## AlFeBi2O6 in R-3, No. 148
r2SCAN results
remark: not the ground state
largest spin moment on one atom: 4.066 μB

## Fe4Ge in I4/m, No. 87
PBEsol results
lattice constant a: 6.185 Å
lattice constant c: 2.958 Å
density: 8.688 g/cm³
mean distance to the nearest neighbour: 2.437 Å
shortest distance between two atoms: 2.426 Å

## PtRh2V in Ama2, No. 40
PBEsol results
lowest optical phonon at the zone centre (negative if imaginary): 81.55 cm⁻¹

## Ir2SrO6 in P-31m, No. 162
PBEsol results
net magnetic moment: 0.19 μB/atom

## AgCa2 (110) in Pnma, No. 62, 5.3 Å thick film
r²SCAN+SOC results
remark: doubtful
density of states within about 0.2 eV of the Fermi level: 0.707 states/eV per atom

## Mo4InGeC2 in P-6m2, (11-20) surface, 6.2 Å film
HSE06 results
computed band gap: 0.00 eV

## WYN3 (001) in Cmcm, No. 63, 12.0 Å thick film
WC results
ionization energy: 6.21 eV

## PtNi3Si4 in P21/m, (001) surface, 11.3 Å film
r²SCAN+rVV10 results
surface energy: 2.16 J/m2

## MnCO3 in P2/c
LDA results
remark: not the ground state
largest spin moment on one atom: 4.807 μB
observed: MnCO3 (calcite, R-3c): ordered moment 5 μB (for Mn)

## CdSnZn2Te4 in I-4, (100) surface, 16.3 Å film
HISS+SOC results
computed band gap: 1.51 eV

## Co6Zr2B in Fm-3m, No. 225, nickel at the cobalt position (Ni_Co), 1 in every 24 substituted
HSE06 results
remark: doubtful: the cells may differ in a second way, such as a distortion that only some of them made, so their differences needn't come from the stated change
density of states within about 0.4 eV of the Fermi level: 0.254 states/eV per atom
spin polarisation near the Fermi level: -6.70 %
net spin moment of the cell: 22.04 μB
largest spin moment on one atom: 1.663 μB

## thallium fluoride (010) in Pmmn, No. 59, 17.8 Å thick film
SevenNet-0 (machine-learned potential) results
surface energy: 0.16 J/m2

## beta-tungsten diphosphide, bismuth at the tungsten position (Bi_W), 1 in every 12 substituted
LDA results
density of states within about 0.4 eV of the Fermi level: 0.251 states/eV per atom

## PbMgSe2 (11-20) in R3m, No. 160, 12.0 Å thick film
sX-LDA results
computed band gap: 1.87 eV

## Zn2Cu4Y3 (010) in C2/m, No. 12, 4.3 Å thick film
vdW-DF3-opt2 results
work function: 3.10 eV

## Cr3Si-type trimolybdenum silicide, palladium at the silicon position (Pd_Si), x_Pd = 25%
HSEsol results
density of states within about 0.4 eV of the Fermi level: 0.391 states/eV per atom

## ScRbS2 (11-20) in R-3m, No. 166, 9.5 Å thick film
PBEsol results
electron affinity: 2.63 eV

## Pt5Fe in P-62m, No. 189
r2SCAN results
density of states within about 0.2 eV of the Fermi level: 0.731 states/eV per atom
spin polarisation near the Fermi level: -28.77 %
largest spin moment on one atom: 3.554 μB

## Hg4Sr3ZnO8 in R-3m
HSE06 results
remark: doubtful
mean electron effective mass: 0.62 m_e

## Y2Cu2GeSn (11-20) in P3m1, No. 156, 6.5 Å thick film
r2SCAN results
mean distance to the nearest neighbour: 2.677 Å
distance between the film's outermost nuclei: 4.953 Å
shortest distance between two atoms: 2.500 Å

## PdSrSi3 (100) in I4mm, No. 107, 10.7 Å thick film
r²SCAN+SOC results
work function: 3.71 eV

## RhTeBr in C2/m, No. 12, atomically thin sheet, 2-layer
HSE06+D3 results
computed band gap: 1.75 eV

## Ni4Cr (110) in I4/m, No. 87, 11.7 Å thick film
r2SCAN results
mean distance to the nearest neighbour: 2.402 Å
distance between the film's outermost nuclei: 10.73 Å
shortest distance between two atoms: 2.366 Å

## Sc3InGaN5 in Imm2
PET-MAD-S 1.6 (machine-learned potential) results
volume: 11.3 Å³/atom

## AuCuF5 in C2/c, No. 15, chromium at the copper position (Cr_Cu), 1 in every 4 substituted
rVV10 results
computed gap between filled and empty levels: 0.000 eV

## AlGa3Ag4Ba2 in C222, No. 21, copper at the silver position (Cu_Ag) (site 1 of 3), 1 in every 12 substituted
PET-OMat-S (machine-learned potential) results
substitution energy: 0.21 eV

## Ga7As4Sb3 in Cm, neutral Sb vacancy (site 3 of 3), 28-atom cell, from the pure elements
PBEsol results
formation energy: 2.65 eV

## Fe2ZrBa3O9 in P-3m1, No. 164, sulfur at the oxygen position (S_O) (next to 2 Fe), x_S = 11.1%
r2SCAN results
lattice constant a: 5.822 Å
lattice constant c: 7.118 Å
mean distance from the doped site to its 2 nearest neighbours: 2.317 Å
change in volume per atom: 7.833 %

## Cs5AgBr4 in I4/mmm, (110) surface, 14.5 Å film
TM results
ionization energy: 3.53 eV

## RuMn4Nb5 (110) in P4/mmm, No. 123, 6.5 Å thick film
HSE06 results
computed band gap: 0.00 eV

## Ru3Nb (0001) in P63/mmc, No. 194, 6.5 Å thick film
HSE06 results
density of states within about 0.2 eV of the Fermi level: 0.704 states/eV per atom

## TaNb2Co9 in R-3m, (0001) surface, 18.5 Å film
PBEsol results
mean distance to the nearest neighbour: 2.463 Å
distance between the film's outermost nuclei: 16.42 Å
shortest distance between two atoms: 2.403 Å